a shorted capacitor of wurtzite Al0.86Sc0.14N (0001) between Rh(111) electrodes (8 cation planes thick, ordered alloy with zigzag chains of the rarer cation, fcc Rh strained to fit the film, abrupt single-domain model, at the interface that the polarization points away from) was studied in r²SCAN+rVV10 (remark: not checked against measurements), where its interfacial Sc–Rh contact density (Sc in the film, Rh in the electrode) equals 4.9 per nm², its smallest interatomic separation between film-side Sc and electrode-side Rh equals 2.66 Å and its mean interfacial bond length between film Sc and electrode Rh equals 3.00 Å.